Simulation summary

crystal  case  method  remark  electron affinity (from the bulk band edge, mean of both faces) [eV]
isolated slab with 6 metal-atom layers built from bulk antipolar Pbca HfO<sub>2</sub> in the (100) orientation  indexed on a 10.0 × 5.2 × 5.0 Å cell, with 2 NH3 taken up on each face per 26 Å² cell  r2SCAN+rVV10  not checked against measurements; sensitive to the arrangement of H; the k-mesh can miss a band edge  0.47
a free-standing (100) film of 8 cation layers cut from tetragonal (P42/nmc) ZrO2  indexed on a 3.6 × 3.6 × 5.2 Å cell, with 3 × (O added as a peroxide) on each face per 37 Å² cell  r2SCAN+rVV10  not checked against measurements; it may have no barrier to the lower form; only metastable; the k-mesh can miss a band edge  2.28
free-standing Hf<sub>0.5</sub>Zr<sub>0.5</sub>O<sub>2</sub> slab (parent phase: tetragonal P42/nmc, orientation: (110), cation layers: 6)  indexed on a 3.6 × 3.6 × 5.2 Å cell, Hf and Zr in alternate planes, 1×2 cell, bare, held to its symmetry  HSE06 on r2SCAN+rVV10 geometries  not checked against measurements; keeps its phase only while its symmetry is held; the k-mesh can miss a band edge  3.29